Calculations on the SiBr3 + SiBr3 dissociation channel of the isolated Si2Br6 molecule (parent molecule: hexabromodisilane) with PBE0-D3(BJ)//ωB97X-D3(BJ) (remark: not checked against measurements) yield an energy required to break the bond at T = 0 K of 3.04 eV.

With PBE0-D3(BJ)//ωB97X-D3(BJ), we obtain for the gas-phase dissociative ionization e⁻ + PhPO3H2 → C6H6O3P⁺ (SMILES [O]P(=O)(O)c1ccccc1) + H + 2 e⁻ (parent molecule: phenylphosphonic acid) (remark: not checked against measurements; a ground state's spin is unsure) a reaction threshold energy from thermochemistry at 0 K of 14.22 eV.

Calculations on the intermediate in the aqueous oxidation of the Si-H bond of Si(GeH3)2(SiH3)-H (a cluster model of SiGe) by HO2⁻ (3 further explicit waters, etchant at 1 mol/L, multistep oxidation; at this point: adduct) with B3LYP-D4/C-PCM yield a r(Si–H_leaving) of 1.491 Å, a d(Si–O) of the new bond of 1.877 Å and a ∠(new ligand–central atom–leaving group) of 91 deg.

With RPBE + Boltzmann transport with electron-phonon scattering, we obtain for LiIr3 in Imm2 (axes a < c < b) (remark: the same calculation in r2SCAN missed its lab check on Hall coefficients for a constant mean free path) an ordinary low-field Hall coefficient RH for B ∥ a at 295 K (negative for electrons) of 2.69 ×10⁻¹⁰ m³/C, an ordinary RH at 295 K (H ∥ b, low-field limit, negative if electron-like) of 1.36 ×10⁻¹⁰ m³/C, a low-field ordinary RH (295 K, H ∥ c) of 3.01 ×10⁻¹⁰ m³/C, an orientationally averaged weak-field ordinary Hall coefficient at 295 K of 2.35 ×10⁻¹⁰ m³/C and a lattice-scattering-limited Hall mobility at 295 K based on averages over directions of 15 cm² V⁻¹ s⁻¹.

Calculations on the gas-phase dissociative ionization e⁻ + InMe2Et → InMeEt + CH3⁺ + 2 e⁻ with B2GP-PLYP-D3(BJ)//ωB97X-D3(BJ) (remark: not checked against measurements) yield a reaction threshold energy from thermochemistry at 0 K of 12.38 eV.

Calculations on a Ru(0001)/a-Al2O3/Ru(0001) sandwich structure (interface 1) with r²SCAN (remark: one small model of the interface) yield a number of Ru-Al bonds per unit area across the electrode/oxide interface of 4.2 per nm², a mean Ru-Al bond length across the electrode/oxide interface of 2.70 Å, a number of Ru-O bonds per unit area across the electrode/oxide interface of 5.3 per nm² and a mean Ru-O bond length across the electrode/oxide interface of 2.10 Å.

Calculations on the gas-phase dissociation LuI⁻ → Lu + I⁻ with ωB97M-V//ωB97X-D3(BJ) (remark: not checked against measurements; includes a large, rough spin-orbit shift; an atom's spin-orbit lowering may be too small; more diffuse functions might bind the anion more) yield a 0 K dissociation energy of 1.31 eV.

With transition-state theory on r2SCAN+rVV10, we obtain for the etch step (*Ge)2(*GeH)GeF + HF(g) + H2O(g) → (*Ge)(*GeH)GeF2 + *GeH + H2O(g) (HF breaking the Ge-Ge back bond, with H2O as the proton's relay) on germanium (100) surface in the 2×1 reconstruction with one hydrogen atom at each end of every dimer (1.28 nm² cell) (remark: this method missed its lab check on barriers) a log10 of the rate constant in s⁻¹ for reaction from the adsorbed state at 25 °C of -12.8, a log10 of the rate constant in s⁻¹ for reaction from the adsorbed state at 250 °C of -1.9 and a log10 of the rate constant in s⁻¹ for reaction from the adsorbed state at 600 °C of 4.0.

With r2SCAN on HSE06 geometries, we obtain for S at the O position (S_O) in InGaZnO4 in P2/m (Ga and Zn ordered in rows, charge +1, spin 1/2, on the O site with 2 Ga and 2 Zn at a mean 2.03 Å, about Cs symmetry, nucleus: O with 1 Zn at 1.95 Å and 3 In at 2.17 to 2.18 Å, 2.94 Å from the atom with the most spin) (remark: this charge is never the stable one) a ¹⁷O NQCC of -0.85 MHz and a net spin within the atom's Voronoi cell of 0.078 electrons.

With r²SCAN, we obtain for W on Ga's site with added H near the interface of amorphous HfO2 on amorphous InGa3Zn2O8 (1.5 Å into the amorphous InGa3Zn2O8 from interface 1) (remark: one site in one model; one charge is only metastable; includes a wider rearrangement of the stack; the same calculation in HSE06 missed its lab check) an E(+4/+3) − EV, with EV of amorphous InGa3Zn2O8 of 3.78 eV.

With rev-vdW-DF2, we obtain for SiOH on the (321) surface of molybdenum a total net Bader charge summed over the adsorbate atoms of -0.49 e, a work-function difference between the surface with and without the adsorbate, one adsorbate per 1.11 nm² of -0.26 eV and an upper end of the adsorbate's harmonic vibrational spectrum of 3587 cm-1.

With ωB97M-V/C-PCM//B3LYP-D4, we obtain for the breaking of the Si-O bond in a cluster model of SiO2, Si(OSiH3)F2-OSiH3, on reaction with HF in the aqueous phase (6 further explicit waters, etchant at 1 mol/L, associative path) (remark: this method missed its lab check) a free energy of the pre-reaction complex with respect to the isolated reactants at 25 °C of 48.0 kJ/mol, a Gibbs free energy of the first transition state (Si-F bond formation) relative to the separated reactants at 25 °C of 51.2 kJ/mol, a free-energy difference at 25 °C (first intermediate, an adduct, minus separated reactants) of 19.4 kJ/mol, a Gibbs free energy of TS2 (Si–O bond formation) relative to the separated reactants at 25 °C of 52.3 kJ/mol, a ΔG of the second intermediate vs. separated reactants (adduct, 25 °C) of 43.8 kJ/mol and a ΔG(TS3, H transfer) vs. separated reactants at 25 °C of 61.4 kJ/mol.